Calculated properties

GGA-PBEsol predicts that Fe1 Pd2 Se2 [#72] has a volume of 15 Å³/atom. r2SCAN+U gives Cu2 Fe1 O6 Sc2 [#10] a largest atomic moment of 3.76 μB, a magnetisation of 0.00 T and a lead of parallel spins over the best other order of -79 meV per magnetic atom. r²SCAN predicts that Ru1 Sb3 Sr3 [#187] has a volume of 32 Å³/atom. r²SCAN predicts that Bi1 Br6 Cs2 Na1(210) surface [#225] (remark: perhaps lowered by a distortion) has a surface energy of 0.2 J/m2.